transition-state theory on rev-vdW-DF2//r²SCAN+rVV10 run on amorphous SiO2 with 4.1 OH/nm², reaction [C2H3O2]* + HfCl4 → Cl* + [C2H3O2]HfCl3 at a full inhibitor layer of acetic acid (bound by AcOH + OH* → C2H3O2* + H2O; 3.4 per nm²), 1.45 nm² periodic slab, gas held at 10 Pa (remark: not checked against measurements; an unconfirmed saddle; one patch of a glass that a learned potential made; the separated products may be too high; the slab has a lower form; with estimated vibrations) finished: log10 of the net rate per site in s⁻¹, ignoring competing reactions (150 °C) = -2.0, log10 of the net rate per site in s⁻¹, ignoring competing reactions (250 °C) = -1.7, log10 of the net rate per site in s⁻¹, ignoring competing reactions (350 °C) = -1.5